Simulation summary

* cubic Ca2SiGeO6 (Fm-3m, #225): RPA@r²SCAN (remark: doubtful: the cell and its end members may not have kept one structure) mixing enthalpy with respect to Pm-3m CaSiO3 and Pm-3m CaGeO3 -2.651 meV atom⁻¹